Calculated properties

cubic BP(100) with a C15 NdMg$_{2}$(100) overlayer, coincidence cell 4
functional: r2SCAN+rVV10 with HSE06 band edges
remark: this method failed a lab check: a barrier's change between two metals on one substrate; 4f levels left out
φ$_{Bn}$: 1.05 eV
φ$_{Bp}$: 0.895 eV

rhombohedral LaAlO$_{3}$(10-14)/pyrochlore La$_{2}$Zr$_{2}$O$_{7}$(110) interface
functional: r2SCAN+rVV10
W$_{sep}$: 1.03 J/m²
shortest film–substrate distance: 2.05 Å
interfacial dipole shift: 0.709 eV

fcc Cu(100)/cubic NaF(100) interface
functional: r2SCAN+rVV10
remark: this method failed a lab check: work of separation
W$_{sep}$: 0.380 J/m²

orthorhombic Pd$_{2}$B(101)/cubic ZnGa$_{2}$O$_{4}$(111) interface
functional: r2SCAN+rVV10
remark: this method failed a lab check: work of separation
W$_{sep}$: 2.13 J/m²

Ca3Ir on amorphous HfO2
functional: DFT (r2SCAN)
remark: a learned potential made the glass; this method failed a lab check: effective work function on HfO₂
effective work function (EWF): 3.22 eV

orthorhombic CaSc$_{2}$O$_{4}$(001) with a cubic TaN(100) overlayer
functional: r2SCAN+rVV10 with HSE06 band edges
remark: this method failed a lab check: a barrier's change between two metals on one substrate
φ$_{Bn}$: 0.817 eV
φ$_{Bp}$: 4.38 eV

Fm-3m K2Te(110) on Pm-3m CsPbCl3(110)
functional: r2SCAN+rVV10 with HSE06 band edges
VBO (K$_{2}$Te − CsPbCl$_{3}$): 0.393 eV
CBO (K$_{2}$Te − CsPbCl$_{3}$): 1.62 eV

Fm-3m Rb2Se(110) on I-42d CuGaS2(101)
functional: r2SCAN+rVV10 with HSE06 band edges
VBO (Rb$_{2}$Se − CuGaS$_{2}$): -0.408 eV
CBO (Rb$_{2}$Se − CuGaS$_{2}$): 0.0393 eV

ferroelectric orthorhombic ZrO$_{2}$(100) with a rock-salt CdO(100) overlayer
functional: r2SCAN+rVV10 with HSE06 band edges
VBO (CdO − ZrO$_{2}$): 0.919 eV
CBO (CdO − ZrO$_{2}$): -3.70 eV

fcc Pt(111)/hexagonal WN(0001) interface, coincidence cell 2
functional: r2SCAN+rVV10
W$_{sep}$: 6.78 J/m²
shortest film–substrate distance: 2.64 Å
contact potential across the interface: 0.504 eV

cubic BaS(100) with a cubic ZrRu(110) overlayer, coincidence cell 2
functional: r2SCAN+rVV10 with HSE06 band edges
remark: this method failed a lab check: a barrier's change between two metals on one substrate
φ$_{Bn}$: 0.0595 eV
φ$_{Bp}$: 3.01 eV

MgVO$_{2}$ in I4$_{1}$/amd, partner: Au(111)
functional: a learned potential, on a structure that it relaxed and DFT didn't
work of adhesion to Au(111) from a machine-learning potential (structure relaxed with the potential, not with DFT): 1.51 J/m²

marcasite-type OsSb$_{2}$(101) with a hexagonal AlN(10-10) overlayer, coincidence cell 2
functional: r2SCAN+rVV10 with HSE06 band edges
VBO (AlN − OsSb$_{2}$): -2.00 eV
CBO (AlN − OsSb$_{2}$): 2.76 eV

antifluorite K$_{2}$S(111)/cubic Rb$_{2}$Te(111) interface
functional: r2SCAN+rVV10
W$_{sep}$: 0.215 J/m²
shortest film–substrate distance: 3.28 Å
interfacial dipole shift: -0.259 eV

CuInTiTe$_{3}$ in P2$_{1}$/m
functional: DFT (r2SCAN)
atomic volume: 26.9 Å3/atom

orthorhombic AlGaN$_{2}$(010) [wurtzite (10-10)]/cubic ScN(100) interface
functional: r2SCAN+rVV10
W$_{sep}$: 1.21 J/m²
shortest film–substrate distance: 2.10 Å
interfacial dipole shift: 1.01 eV